Calculated properties

DFT (r2SCAN) run on BaPdGe [P213], (001) surface, 13.5 Å film finished: surface energy σ = 0.91 J m-2